DFT results

We ran transition-state theory on rev-vdW-DF2//r²SCAN+rVV10 (no better than guessing on published processes) on the initial uptake of tetrakis(dimethylamido)hafnium after the inhibitor bis(dimethylamino)dimethylsilane (100 Pa; a layer with a one-molecule gap in each cell wherever it stays) on bare Ru(0001) versus amorphous HfO2 with 6.7 OH per nm² (precursor at 10 Pa) (remark: this method missed its lab check on sticking probabilities; first steps on ideal surfaces, not a film's selectivity; one patch of a glass that a learned potential made; this approach missed its lab check on selectivity; uptake on HfO2 may be too high; uptake on Ru(0001) is rough) and found that its decadic logarithm of the uptake rate ratio r(Ru(0001))/r(HfO2) at 150 °C is -6.1, its decadic logarithm of the uptake rate ratio r(Ru(0001))/r(HfO2) at 250 °C is -7.0 and its decadic logarithm of the uptake rate ratio r(Ru(0001))/r(HfO2) at 350 °C is -7.3.